Calculated properties

When a sheet of TiMoSe4 in Cm (1 layer) is calculated with rVV10, the electronic density of states near the Fermi level (within about 0.2 eV) is 0.627 states/eV per atom.
When a (110) film of GaSnBi (about 12 Å thick) is calculated with vdW-DF (remark: doubtful), the electronic density of states near the Fermi level (within about 0.2 eV) is 0.429 states/eV per atom.